[r²SCAN] Ba1 K2 O6 Pu1 (space group No. 14): Vzz(K) = -1.19 ×10²¹ V/m², ηQ(K) = 0.15, magnitude of the K quadrupole coupling constant = 1.74 MHz, highest pure quadrupole resonance frequency of potassium = 0.871 MHz, Vzz(Ba) = -4.12 ×10²¹ V/m², ηQ(Ba) = 0.71
[r²SCAN] Rh2Te3 (space group R-3c): Vzz(Rh) = 1.34 ×10²¹ V/m², ηQ(Rh) = 0.00, Vzz(Te) = -18.6 ×10²¹ V/m², ηQ(Te) = 0.13
[r²SCAN] Sr2Rh2Ge (space group C2/c): Vzz(Ge) = -6.68 ×10²¹ V/m², ηQ(Ge) = 0.92, magnitude of the Ge quadrupole coupling constant = 31.7 MHz, highest pure quadrupole resonance frequency of germanium = 4.89 MHz
[r²SCAN] HfTaB3 (space group Cmcm): Vzz(Hf) = 8.39 ×10²¹ V/m², ηQ(Hf) = 0.07, magnitude of the Hf quadrupole coupling constant = 684 MHz, highest pure quadrupole resonance frequency of hafnium = 146 MHz, Vzz(Ta) = 12.3 ×10²¹ V/m², ηQ(Ta) = 0.17
[r²SCAN] Nb1 Ti9 Zn2 (space group No. 123): Vzz(Nb) = -5.60 ×10²¹ V/m², ηQ(Nb) = 0.00, magnitude of the Nb quadrupole coupling constant = 43.3 MHz, highest pure quadrupole resonance frequency of niobium = 7.22 MHz, Vzz(Zn) = 0.90 ×10²¹ V/m², ηQ(Zn) = 0.00
[r²SCAN] Y3Mg3NiPt2 (space group P-62m): Vzz(Ni) = 1.03 ×10²¹ V/m², ηQ(Ni) = 0.00, magnitude of the Ni quadrupole coupling constant = 4.05 MHz, highest pure quadrupole resonance frequency of nickel = 2.03 MHz
[r²SCAN+rVV10] Ag2 Cd1 S1 Sn1 Te3 (space group No. 8): Vzz(Ag) = -4.46 ×10²¹ V/m², ηQ(Ag) = 0.40, Vzz(Cd) = 2.56 ×10²¹ V/m², ηQ(Cd) = 0.56, Vzz(Sn) = -1.79 ×10²¹ V/m², ηQ(Sn) = 0.91
[r²SCAN+rVV10] C4H3KO4 (space group No. 57): Vzz(K) = 1.46 ×10²¹ V/m², ηQ(K) = 0.00, magnitude of the K quadrupole coupling constant = 2.13 MHz, highest pure quadrupole resonance frequency of potassium = 1.06 MHz
[r²SCAN] Cs3 Cu1 F6 (space group No. 12): Vzz(Cu) = 0.036 ×10²¹ V/m², ηQ(Cu) = 0.65, magnitude of the Cu quadrupole coupling constant = 0.191 MHz, highest pure quadrupole resonance frequency of copper = 0.102 MHz
[r²SCAN] Al12 In1 Mg16 (space group No. 8): Vzz(In) = 5.50 ×10²¹ V/m², ηQ(In) = 0.14, magnitude of the In quadrupole coupling constant = 103 MHz, highest pure quadrupole resonance frequency of indium = 17.1 MHz
[r²SCAN] Sr2Ni2In (space group Immm): Vzz(Sr) = -5.98 ×10²¹ V/m², ηQ(Sr) = 0.85, magnitude of the Sr quadrupole coupling constant = 44.1 MHz, highest pure quadrupole resonance frequency of strontium = 6.90 MHz, Vzz(Ni) = -0.71 ×10²¹ V/m², ηQ(Ni) = 0.53
[r²SCAN] YFe2Ge2 (space group I4/mmm): Vzz(Y) = -1.22 ×10²¹ V/m², ηQ(Y) = 0.00, Vzz(Fe) = -0.30 ×10²¹ V/m², ηQ(Fe) = 0.00, Vzz(Ge) = 6.58 ×10²¹ V/m², ηQ(Ge) = 0.00
[r²SCAN] Fe2B3 (space group P63/mmc): Vzz(Fe) = -1.33 ×10²¹ V/m², ηQ(Fe) = 0.42
[r²SCAN+rVV10] Br6 In1 Sm1 Sr1 (space group No. 163): Vzz(Sr) = 1.34 ×10²¹ V/m², ηQ(Sr) = 0.00, magnitude of the Sr quadrupole coupling constant = 9.90 MHz, highest pure quadrupole resonance frequency of strontium = 1.65 MHz, Vzz(In) = 0.95 ×10²¹ V/m², ηQ(In) = 0.00
[r²SCAN] Sr2Pd2Ga (space group C2/c): Vzz(Sr) = 6.32 ×10²¹ V/m², ηQ(Sr) = 0.95, magnitude of the Sr quadrupole coupling constant = 46.6 MHz, highest pure quadrupole resonance frequency of strontium = 7.17 MHz, Vzz(Pd) = 11.6 ×10²¹ V/m², ηQ(Pd) = 0.76
[r²SCAN] Cu3 Pt4 Zn1 (space group No. 139): Vzz(Zn) = -1.83 ×10²¹ V/m², ηQ(Zn) = 0.00, magnitude of the Zn quadrupole coupling constant = 5.39 MHz, highest pure quadrupole resonance frequency of zinc = 1.62 MHz
[r²SCAN+rVV10] Ge1 In2 Li2 Se6 (space group No. 9): Vzz(Ge) = 0.69 ×10²¹ V/m², ηQ(Ge) = 0.72, magnitude of the Ge quadrupole coupling constant = 3.25 MHz, highest pure quadrupole resonance frequency of germanium = 0.517 MHz
[r²SCAN] Al4 Pt3 Y2 Zn1 (space group No. 115): Vzz(Y) = 5.08 ×10²¹ V/m², ηQ(Y) = 0.14, Vzz(Zn) = -1.09 ×10²¹ V/m², ηQ(Zn) = 0.00, magnitude of the Zn quadrupole coupling constant = 3.21 MHz, highest pure quadrupole resonance frequency of zinc = 0.964 MHz
[r²SCAN] Al3 Ca1 La1 O7 (space group No. 4): Vzz(Ca) = -3.46 ×10²¹ V/m², ηQ(Ca) = 0.48, magnitude of the Ca quadrupole coupling constant = 3.41 MHz, highest pure quadrupole resonance frequency of calcium = 0.714 MHz, Vzz(La) = -17.3 ×10²¹ V/m², ηQ(La) = 0.31
[r²SCAN] La5Sn3Cl (space group P63/mcm): Vzz(Sn) = 9.02 ×10²¹ V/m², ηQ(Sn) = 0.12, Vzz(Cl) = -0.23 ×10²¹ V/m², ηQ(Cl) = 0.00, magnitude of the Cl quadrupole coupling constant = 0.460 MHz, highest pure quadrupole resonance frequency of chlorine = 0.230 MHz
[r²SCAN] Ag1 Au2 Sc1 Zn2 (space group No. 164): Vzz(Sc) = -1.70 ×10²¹ V/m², ηQ(Sc) = 0.00, magnitude of the Sc quadrupole coupling constant = 9.04 MHz, highest pure quadrupole resonance frequency of scandium = 1.94 MHz, Vzz(Ag) = 1.35 ×10²¹ V/m², ηQ(Ag) = 0.00
[r²SCAN] Au1 Na4 Sn1 (space group No. 69): Vzz(Sn) = 7.84 ×10²¹ V/m², ηQ(Sn) = 0.19
[r²SCAN] Hf3 P1 (space group No. 86): Vzz(P) = 0.98 ×10²¹ V/m², ηQ(P) = 0.87
[r²SCAN+U+rVV10] C2H6MnO6S (space group No. 70): Vzz(S) = -0.42 ×10²¹ V/m², ηQ(S) = 0.33, magnitude of the S quadrupole coupling constant = 0.701 MHz, highest pure quadrupole resonance frequency of sulfur = 0.357 MHz
[r²SCAN] Ba2 Gd1 O6 Pa1 (space group No. 225): Vzz(Ba) = 0.00 ×10²¹ V/m², Vzz(Gd) = 0.00 ×10²¹ V/m², Vzz(Pa) = 0.00 ×10²¹ V/m², Vzz(O) = -2.90 ×10²¹ V/m², ηQ(O) = 0.00, magnitude of the O quadrupole coupling constant = 1.80 MHz
[r²SCAN] olivine lithium tetrachlorozincate: Vzz(Zn) = -1.86 ×10²¹ V/m², ηQ(Zn) = 0.54, magnitude of the Zn quadrupole coupling constant = 5.48 MHz, highest pure quadrupole resonance frequency of zinc = 1.56 MHz
[r²SCAN] Ba1 Cl2 O6 Se2 Zn2 (space group No. 166): Vzz(Ba) = 5.80 ×10²¹ V/m², ηQ(Ba) = 0.00, magnitude of the Ba quadrupole coupling constant = 33.1 MHz, highest pure quadrupole resonance frequency of barium = 16.5 MHz, Vzz(Zn) = -0.52 ×10²¹ V/m², ηQ(Zn) = 0.00
[r²SCAN+U] Bi1 Cr1 Ga2 O6 (space group No. 15): Vzz(Bi) = -49.8 ×10²¹ V/m², ηQ(Bi) = 0.46, magnitude of the Bi quadrupole coupling constant = 509 MHz, highest pure quadrupole resonance frequency of bismuth = 83.3 MHz, Vzz(Ga) = 6.56 ×10²¹ V/m², ηQ(Ga) = 0.30
[r²SCAN] Cu1 Sc1 Zr1 (space group No. 69): Vzz(Sc) = 1.85 ×10²¹ V/m², ηQ(Sc) = 0.77, magnitude of the Sc quadrupole coupling constant = 9.81 MHz, highest pure quadrupole resonance frequency of scandium = 1.97 MHz, Vzz(Zr) = -12.7 ×10²¹ V/m², ηQ(Zr) = 0.11
[r²SCAN+rVV10] C12H32Se2Si4 (space group No. 2): Vzz(Se) = -61.4 ×10²¹ V/m², ηQ(Se) = 0.52
[r²SCAN+U] Cr4 O12 Pa1 Zn3 (space group No. 204): Vzz(Zn) = 17.2 ×10²¹ V/m², ηQ(Zn) = 0.19, magnitude of the Zn quadrupole coupling constant = 50.7 MHz, highest pure quadrupole resonance frequency of zinc = 15.1 MHz, Vzz(Cr) = -1.03 ×10²¹ V/m², ηQ(Cr) = 0.79
[r²SCAN] Ba1 Br2 F2 Pb1 (space group No. 99): Vzz(Ba) = 2.04 ×10²¹ V/m², ηQ(Ba) = 0.00, magnitude of the Ba quadrupole coupling constant = 11.6 MHz, highest pure quadrupole resonance frequency of barium = 5.81 MHz, Vzz(Pb) = 6.09 ×10²¹ V/m², ηQ(Pb) = 0.00